1. BaHgSnSr (space group No. 216): r2SCAN with spin-orbit coupling valley splitting energy at the top of the valence band with the r2SCAN meta-GGA 0.000 meV
2. yttrium orthoaluminate (YAlO3) (space group No. 62): r2SCAN with spin-orbit coupling valley splitting energy at the top of the valence band with the r2SCAN meta-GGA 0.000 meV
3. Cs4In2Li2Pb7 (space group No. 5): r2SCAN with spin-orbit coupling valley splitting energy at the top of the valence band with the r2SCAN meta-GGA 77 meV